LAK on r²SCAN geometries predicts that an O atom (bonded to 2 In and 1 Ga at 1.85 to 2.19 Å) in amorphous In-Ga-Zn oxide (In:Ga:Zn = 4:1:1) (defect-free, quenched sample 2) (remark: such values missed their lab check; a learned potential made the glass) has a NQCC C_Q for ¹⁷O of 4.10 MHz.
r²SCAN+rVV10 predicts that one Na atom on a free-standing pristine WSe2 monolayer with the trigonal prismatic 1H structure (remark: not checked against measurements) has a barrier to cross the sheet from its landing position of 6.10 eV.
PBE0-D3(BJ)//ωB97X-D3(BJ) gives gaseous TiClBr (name: bromochlorotitanium) (remark: not checked against measurements) an ionization energy (adiabatic) of 8.01 eV and an EA (vertical) of 1.13 eV.
r²SCAN predicts that an In atom (with a share of the trapped electrons; neighbours O at 2.11, 2.24, 2.24 and 2.27 Å; nearest metal In at 2.87 Å; 3.12 Å from the defect) at interstitial H (charge -1; as a hydroxyl; nearest metals In at 2.6 Å, In at 2.7 Å, In at 3.0 Å, In at 3.1 Å and In at 3.2 Å) in amorphous In2O3 (a-In2O3) (remark: not checked against measurements; a learned potential made the glass; it may ionize in a larger cell; metals trap two of the electrons, and in HSE06 such forms are almost never as stable as charge +1; includes a lasting rearrangement of the glass; without the cell's charged background, about 0.2 eV higher per unit of positive charge; with the core hole its sign may differ) has an In 1s binding energy shift in the initial-state approximation, relative to the In mean in the pristine film of 0.44 eV and an In 1s binding energy shift without final-state effects, relative to the same atom in the absence of the defect of 0.08 eV.
r²SCAN with HSE06 band edges predicts that the nickel interstitial (Ni_i) in wurtzite beryllia (remark: a lower state may be missing; a further charge may be stable; the carriers may be the host's own; a charge may not be stable) has a maximum stable charge state of 3 e.
B2GP-PLYP-D3(BJ)//ωB97X-D3(BJ) predicts that the gas-phase ion-pair formation e⁻ + TaF5(NMe3) → TaF5⁻ + NMe3⁺ + e⁻ (remark: not checked against measurements) has a minimum energy thermochemically required for the reaction at 0 K of 8.15 eV.
PBEsol predicts that anatase-phase TiO2 with 4 Al substituted for Ti and 2 O atoms removed in a cell of 12 formula units (lowest arrangement found, stress-free, space group C2/c, the ideal anatase cell's axes a ≤ b, single domain at 0 K and fixed strain) (remark: the same calculation in r2SCAN+rVV10 missed its lab check) has an average total (electronic + ionic) dielectric constant of 17.5, an εs along a of 16.4, an εb(0) of 19.8 and a static permittivity parallel to the c axis of 16.5.
transition-state theory on optB88-vdW//r²SCAN+rVV10 predicts that MoOCl4 adsorbed on a full inhibitor layer of butylphosphonic acid (bound by BuPO3H2 → PC4H10O3* + ½ H2; 5.6 per nm²) on clean (100) surface of TiN (1.78 nm² cell) (remark: not checked against measurements; each molecule is taken to wait as the bound ion; the adsorbed precursor is ionized, so this holds only at about one per cell; with estimated vibrations) has an Ea(molecular desorption, 400 °C) in the Arrhenius rate law of 1.27 eV, a log10 of the molecular desorption rate constant in s⁻¹ at 250 °C of 4.3, a log10 of the molecular desorption rate constant in s⁻¹ at 400 °C of 7.1 and a log10 of the molecular desorption rate constant in s⁻¹ at 550 °C of 8.8.
HSE06 ΔSCF on r²SCAN geometries gives a sulfur atom occupying a silicon lattice site (S_Si) in 4H-silicon carbide (4H polytype, charge -2, on the Si site with 4 C at 1.88 to 1.89 Å, atom: C with 3 Si at 1.78 Å, 2.7 Å from the defect) (remark: such values missed their lab check) a C 1s BE shift referenced to the same crystallographic site in the pristine host of -2.64 eV and a C 1s XPS chemical shift vs. the mean of all carbon sites in the defect-free crystal of -2.67 eV.
r²SCAN on r²SCAN+rVV10 geometries gives an N atom (bonded to 2 C and Si, and to Ru of the surface) of intact adsorbed SiMe3(NEt2) on pristine ruthenium (0001) substrate (coverage 0.99 per nm²) a Bader effective charge of nitrogen in the ground state of -1.41 e, a N Bader charge (core-hole state, incl. hole charge) of -1.29 e and a Bader electron gain ΔN of the adsorbate in response to core ionization (overestimates the transferred charge) of 0.46.
HSE06 predicts that a complex of added chlorine and a trivalent carbon center (back-bonded to three Si) near the interface in SiO2-covered polar-face 4H-SiC (1.0 Å into the 4H-SiC from interface 2, the C face, (000-1), of 4H-SiC against SiO2) (remark: one site in one model; the site was built around H, so may be tight; a lower structure may be missing; not checked against measurements) has an Eb(Cl) at constant q = 0 (vs. free Cl atom, Eb > 0 means bound) of 1.71 eV, a Cl binding energy EB w.r.t. the free atom in the p-type limit (EF at the VBM of 4H-SiC, positive means bound) of 1.71 eV, an energy gain on capture of a neutral Cl atom from vacuum (Fermi level at the centre of the 4H-SiC gap, positive if exothermic) of 1.71 eV and a Cl binding energy Eb (free-atom reference, positive if bound, EF at the 4H-SiC CBM) of 0.34 eV.
LAK on r²SCAN geometries gives an H atom (neighbours Zn at 1.55 Å (which has 3 O), In at 2.20 Å (5 O); nearest O at 2.35 and 2.44 Å) at interstitial H (charge -1; as H on metal; nearest metals Zn at 1.5 Å, In at 2.2 Å, Zn at 2.5 Å, In at 2.6 Å and Zn at 2.8 Å) in amorphous In-Zn oxide (In:Zn = 1:2) (remark: such values missed their lab check, which had only other elements; a learned potential made the glass; usually not the lowest form at this charge; includes a lasting rearrangement of the glass) a ²H NMR quadrupolar coupling parameter C_Q of 0.082 MHz and an EFG tensor asymmetry of 0.12.
PBE0-D3(BJ)//ωB97X-D3(BJ) predicts that the gas-phase dissociative ionization e⁻ + HfF2(NMe2) → HfF(NMe2) + F⁺ + 2 e⁻ (remark: not checked against measurements) has a minimum energy thermochemically required for the reaction at 0 K of 24.22 eV.
ωB97M-V without VV10//ωB97X-D3(BJ) predicts that gaseous W(CO)3(PH3) (name: tricarbonyl(phosphine)tungsten) (remark: not checked against measurements) has a static isotropic electronic polarizability α_iso of 18.7 Å^3.
rev-vdW-DF2 gives the reaction of adsorbed Ru(C2H5)F4 with adsorbed H to form adsorbed RuF4 and adsorbed C2H6 on the Al-terminated (100) facet of RuAl (remark: this method missed its lab check; the saddle is only one stage's, and another may be higher; a much lower path may exist; DFT didn't follow the whole path) a barrier height from the separately adsorbed reactants of 1.27 eV.
HSE06 gives the tetragonal (P42/nmc) phase of HfO2 doped with Sc on 6.25% of cation sites, with 1.56% of the O sites vacant for charge compensation (stress-free, one quasi-random Hf30Sc2O63 cell) (remark: not checked against measurements) a one third of the trace of the optical dielectric tensor of 4.43.